First-principles data

[DFT-PBEsol] tetragonal ordered Ga₀.₅Al₀.₅N (space group #115), +0.8% biaxial strain in the (001) plane: E(ε) − E(0) = 1.083 meV atom⁻¹, direction-averaged in-plane stress σ_ip (positive for tension) = 2.022 GPa
[r2SCAN+D4] tetragonal ordered AgBr₀.₂I₀.₈ (space group #139), +2% biaxial strain in the (110) plane: E(ε) − E(0) = 4.021 meV atom⁻¹, direction-averaged in-plane stress σ_ip (positive for tension) = 1.102 GPa
[MACE-MPA-0 (machine-learned potential)] cubic copper nitride, +2.4% biaxial strain in the (110) plane: E(ε) − E(0) = 7.139 meV atom⁻¹, direction-averaged in-plane stress σ_ip (positive for tension) = 3.406 GPa
[MACE-MPA-0 (machine-learned potential)] ZrIrCoAl (space group F-43m), +2.4% biaxial strain in the (001) plane: E(ε) − E(0) = 9.675 meV atom⁻¹, direction-averaged in-plane stress σ_ip (positive for tension) = 4.540 GPa
[PET-MAD-S 1.6 (machine-learned potential)] C40 tungsten disilicide, +0.8% uniaxial strain along [11-20]: E(ε) − E(0) = 1.053 meV atom⁻¹, tension-positive uniaxial stress = 3.107 GPa
[DFT-r2SCAN] B1 yttrium nitride, +2.4% shear strain between [001] and [110]: E(ε) − E(0) = 3.468 meV atom⁻¹, shear stress τ = 3.156 GPa
[DFT-PBEsol] AlN (space group P42/mnm), -2% biaxial strain in the (110) plane: E(ε) − E(0) = 12.38 meV atom⁻¹, direction-averaged in-plane stress σ_ip (positive for tension) = -9.210 GPa
[DFT-PBEsol] BaSiP2O8 (space group C2/m), -1% uniaxial strain along [010]: E(ε) − E(0) = 0.957 meV atom⁻¹, tension-positive uniaxial stress = -2.466 GPa
[PET-OMat-S (machine-learned potential)] Co2RuSi2 (space group I4/mmm), -1% biaxial strain in the (001) plane: E(ε) − E(0) = 1.781 meV atom⁻¹, direction-averaged in-plane stress σ_ip (positive for tension) = -2.314 GPa
[DFT (LDA)] trigonal InAl₃SbAs₃ (space group #156), +1.5% biaxial strain in the (10-10) plane: E(ε) − E(0) = 4.345 meV atom⁻¹, direction-averaged in-plane stress σ_ip (positive for tension) = 1.915 GPa
[GAM] trigonal In₄N₂PSb (space group #156), -1% biaxial strain in the (0001) plane (remark: doubtful): E(ε) − E(0) = 1.360 meV atom⁻¹
[DFT-r2SCAN] hexagonal yttrium disilicide, +1.2% uniaxial strain along [1-100] (remark: doubtful): E(ε) − E(0) = -2.729 meV atom⁻¹
[PET-MAD-S 1.6 (machine-learned potential)] monoclinic Ba₂YAg₅S₆ (space group #12), -0.5% biaxial strain in the (010) plane: E(ε) − E(0) = 0.356 meV atom⁻¹, direction-averaged in-plane stress σ_ip (positive for tension) = -0.499 GPa
[r2SCAN+D3(BJ)+SOC] Ba4BiAsO8 (space group Cmmm), +0.75% uniaxial strain along [100]: E(ε) − E(0) = 0.386 meV atom⁻¹, tension-positive uniaxial stress = 0.991 GPa
[DFT-r2SCAN] MgZnO2 (space group Pmmn), +0.75% biaxial strain in the (100) plane: E(ε) − E(0) = 1.159 meV atom⁻¹, direction-averaged in-plane stress σ_ip (positive for tension) = 2.667 GPa
[Vashishta (force field)] indium phosphide, -1% biaxial strain in the (110) plane: E(ε) − E(0) = 1.949 meV atom⁻¹, direction-averaged in-plane stress σ_ip (positive for tension) = -1.239 GPa
[PET-OMat-S+D3(BJ) (machine-learned potential)] calcium oxide, +5.4% shear strain between [110] and [001]: E(ε) − E(0) = 9.005 meV atom⁻¹, shear stress τ = 3.932 GPa
[DFT-PBEsol] brownmillerite Sr₂In₂O₅ (space group #46), +2.4% biaxial strain in the (100) plane, other dimensions held: E(ε) − E(0) = 12.72 meV atom⁻¹, direction-averaged in-plane stress σ_ip (positive for tension) = 5.184 GPa
[OFR2] tetragonal Mg₂Zn₂SeTe₃ (space group #115), +0.75% shear strain between [100] and [001]: E(ε) − E(0) = 0.092 meV atom⁻¹, shear stress τ = 0.147 GPa
[DFT-PBEsol] CsSrH2F (space group P4/mmm), +3% biaxial strain in the (001) plane, other dimensions held: E(ε) − E(0) = 5.390 meV atom⁻¹, direction-averaged in-plane stress σ_ip (positive for tension) = 1.413 GPa
[SevenNet-l3i5 (machine-learned potential)] HfMoGe (space group Pnma), +1.5% biaxial strain in the (100) plane: E(ε) − E(0) = 4.100 meV atom⁻¹, direction-averaged in-plane stress σ_ip (positive for tension) = 2.524 GPa
[PET-MAD-S 1.6 (machine-learned potential)] LaInF6 (space group Fm-3m), +2% biaxial strain in the (001) plane, other dimensions held: E(ε) − E(0) = 9.989 meV atom⁻¹, direction-averaged in-plane stress σ_ip (positive for tension) = 3.558 GPa
[DFT-r2SCAN] gallium nitride, +4.5% shear strain between [11-20] and [1-100]: E(ε) − E(0) = 8.272 meV atom⁻¹, shear stress τ = 5.178 GPa
[SCAN] AlNbO4 (space group Cmmm), -3% uniaxial strain along [100]: E(ε) − E(0) = 19.39 meV atom⁻¹, tension-positive uniaxial stress = -20.02 GPa
[DFT-PBEsol] monoclinic ordered Al₀.₅Sc₀.₅N (space group #12), +3% biaxial strain in the (100) plane: E(ε) − E(0) = 28.10 meV atom⁻¹, direction-averaged in-plane stress σ_ip (positive for tension) = 14.43 GPa
[DFT (LDA)] rhombohedral sodium gallate (space group #166), +2% biaxial strain in the (0001) plane: E(ε) − E(0) = 9.004 meV atom⁻¹, direction-averaged in-plane stress σ_ip (positive for tension) = 7.023 GPa
[PET-OMat-S (machine-learned potential)] monoclinic VRh (space group #10), +2% biaxial strain in the (001) plane, other dimensions held: E(ε) − E(0) = 16.23 meV atom⁻¹, direction-averaged in-plane stress σ_ip (positive for tension) = 9.034 GPa
[DFT-r2SCAN] rhombohedral ordered MgS₀.₅Se₀.₅ (space group #166), -3% biaxial strain in the (0001) plane: E(ε) − E(0) = 18.85 meV atom⁻¹, direction-averaged in-plane stress σ_ip (positive for tension) = -5.524 GPa
[PET-OMat-S (machine-learned potential)] tetragonal RuNiAgAl₂ (space group #107), +1.5% biaxial strain in the (001) plane: E(ε) − E(0) = 4.133 meV atom⁻¹, direction-averaged in-plane stress σ_ip (positive for tension) = 3.113 GPa
[DFT (LDA)] monoclinic ordered In₀.₅Ga₀.₅As (space group #8), -0.75% biaxial strain in the (001) plane: E(ε) − E(0) = 1.000 meV atom⁻¹, direction-averaged in-plane stress σ_ip (positive for tension) = -0.868 GPa
[DFT-r2SCAN] trigonal RaMgPH (space group #156), +0.5% biaxial strain in the (0001) plane: E(ε) − E(0) = 0.401 meV atom⁻¹, direction-averaged in-plane stress σ_ip (positive for tension) = 0.553 GPa
[rev-vdW-DF2] tetragonal Cs₃Ag₂Cl₂Br₃ (space group #139), +1% uniaxial strain along [110]: E(ε) − E(0) = 0.388 meV atom⁻¹, tension-positive uniaxial stress = 0.328 GPa